Simulation summary

crystal; case; functional; remark; result
bare C54-TiSi2(001); "reaction C4H7O* + H2O → butanal + OH* at a full inhibitor layer of butanal (bound by butanal → C4H7O* + H*; 3.8 per nm²), 1.57 nm² cell, gas at 10 Pa"; transition-state theory on r2SCAN+rVV10; "this method missed its lab check on layers' densities and losses; the saddle covers only part of the step; the slab has a lower form"; "Arrhenius activation energy for reaction from the adsorbed state (250 °C) 0.04 eV; log10 A (s⁻¹), reaction from the adsorbed state, 250 °C 10.9; log k (base 10, k in s⁻¹) for the surface reaction from the adsorbed state at 250 °C 10.6; log10(k_−1/s⁻¹) for the reverse step at 250 °C 6.2; decadic logarithm of the reaction probability per incident molecule at 250 °C -0.8"
bare amorphous HfO2; "tetrakis(dimethylamido)hafnium adsorbed on a full inhibitor layer of aniline (bound by aniline → C6H6N* + H*; 1.7 per nm²), less one molecule per cell,, 1.19 nm² cell, gas at 10 Pa"; transition-state theory on HSE06-D3(BJ)//r2SCAN+rVV10; "not checked against measurements; one patch of a glass that a learned potential made; the reference layer relaxed to a lower form; with estimated vibrations"; lg θeq for molecular adsorption at 250 °C, with no reactions considered 0.0